Simulation summary

| formula | system | theory | remark | result |
|---|---|---|---|---|
| isolated slab with 3 metal-atom layers built from bulk ferroelectric Pca21 ZrO2 in the (011) orientation | polar axis c, bare, faces named by its polarization as cut | r2SCAN+rVV10 | not checked against measurements; the film left that phase as it relaxed, and what it became depends on the search | surface excess energy per unit area relative to the parent crystal, averaged over both sides 1.657 J m-2; energy with respect to the bulk monoclinic (P21/c) phase 1338.9 meV per cation; vacuum level of the positively polarized surface relative to the negatively polarized surface -1.33 eV |
| a free-standing (101) film of 8 cation layers cut from polar orthorhombic (Pca21) HfO2 | polar axis c, with 1 × (3 O replaced by 2 N) on each face per 36 Å² cell, faces named by its polarization as cut | HSE06 on r2SCAN+rVV10 geometries | not checked against measurements; the film left that phase as it relaxed, and what it became depends on the search | surface excess energy per unit area, averaged over the top and bottom surfaces and referenced to the crystal and free NH3 and H2O at 0 K 3.395 J m-2; relative energy (references: monoclinic P21/c bulk, free NH3 and free H2O, 0 K) 1036.6 meV per cation; reaction energy per 3 O replaced by 2 N in the bare film, consuming NH3 and releasing H2O (negative if favorable) 3.344 eV; vacuum level of the positively polarized surface relative to the negatively polarized surface 0.01 eV |
| substrate-free Hf0.5Zr0.5O2 film 3 cation layers thick, cut parallel to the (101) plane of the monoclinic P21/c crystal | Hf and Zr in alternate planes, bare | r2SCAN on r2SCAN+rVV10 geometries | not checked against measurements; the film left that phase as it relaxed, and what it became depends on the search | surface excess energy per unit area relative to the parent crystal, averaged over both sides 1.280 J m-2; energy with respect to the bulk monoclinic (P21/c) phase 1095.8 meV per cation; abs(E_vac(top face) − E_vac(bottom face)) 0.06 eV |